At the r²SCAN+rVV10 level, C10H10ClNO4 in P21/m shows an electron density of states mass of 10 m_e, an effective density of conduction states at 300 K of 8.1e+20 per cm³, a distance to the next conduction band of 0.11 eV, a hole mass of 14 m_e, a hole density of states mass of 16 m_e and an effective density of valence states at 300 K of 1.6e+21 per cm³.

According to r2SCAN, BaPt3Ga5 in Cmcm has a states at the Fermi level of 0.37 per eV per atom.

According to r2SCAN, Nb3CuN in Cmcm has a colour CIELAB (L*) of 80, a colour CIELAB (a*) of 0.00, a colour CIELAB (b*) of 3 and a colour CIELAB (C*) of 3.

At the r2SCAN level, Hf3AgN in Cmcm shows an energy of formation of -0.8 eV/atom.

According to r2SCAN, PbSO3 in P21/m has a mean Bader basin volume (Pb) of 20.8 Å³, a mean Bader basin volume (S) of 10.2 Å³ and a mean Bader basin volume (O) of 14.2 Å³.

According to r²SCAN+rVV10, LaMgInTe3 in Cmcm has a mean Bader charge (La) of 1.72 e, a mean Bader charge (Mg) of 1.58 e, a mean Bader charge (In) of 0.57 e and a mean Bader charge (Te) of -1.29 e.

At the r2SCAN level, Fe2Ni2Ir in C2/m shows a shear modulus of 75.7 GPa, a Young's modulus of 203 GPa, a Poisson ratio of 0.34, a density of 11.6 g/cm³, a hydrostatic bulk modulus of 216 GPa and a universal anisotropy index of 2.3.

At the r2SCAN level, Mn4GeSe8 in F-43m shows a states at the Fermi level of 0.35 per eV per atom.

At the r²SCAN+rVV10 level, CsGdSeS in P63mc shows an electron mass (in the ab plane) of 0.55 m_e and an electron mass (along c) of 0.61 m_e.

According to r²SCAN+rVV10, Y5BiTe5 in C2/m has a mean Bader charge (Y) of 1.74 e, a mean Bader charge (Bi) of -1.78 e and a mean Bader charge (Te) of -1.38 e.

At the r2SCAN level, K2(OH)Br in P21/m shows an energy above hull of 3 meV/atom, a cohesive energy of 3.30 eV/atom and a density of 2.54 g/cm³.

At the HSE06 level, NaTi4O8 in P-1 shows a computed least direct gap of 1.06 eV.